Cd3Au2K (C2/m, monoclinic), neutral K vacancy defect, μ_K at the K-rich limit by r²SCAN -> energy of formation 1.7 eV
UCaBa2O6 (P21/c, monoclinic), (010) slab by r²SCAN -> surface energy 1.0 J m⁻²
InMg2AgSe4 (Pmn21, orthorhombic) by HSE -> computed smallest direct gap 2.24 eV, computed E_g (with SOC) 2.14 eV
SnGa2Te (I-42d, tetragonal) by HSE06+D3 -> computed bandgap 0.9 eV
AuNdSb2 (P4/nmm, tetragonal) by HSE (remark: 4f levels left out) -> computed bandgap 0.0 eV
NiHfSi2 (P4/nmm, tetragonal), (001) slab, NSP calculation by r²SCAN -> surface energy 1.8 J m⁻²
Ti24CN15 (R3, rhombohedral), NSP calculation by r²SCAN -> D_calc 5.09 g/cm^3, atomisation energy per atom 6.36 eV/atom, Fermi-level density of states 0.44 per eV per atom
Hf5CSb3 (P63/mcm, hexagonal), (11-22) slab by r²SCAN -> electron work function 3.9 eV